Calculated properties

Compound & Space group & Method & Remark & Ag8SbP2–Ag8SbAs2 mixing energy (C2/m endmembers as reference) [meV/atom] \\
\hline
Ag8SbAsP & C2, No. 5 & DFT-HSE06 & doubtful: it includes the strain energy of another functional's geometry & 2.715 \\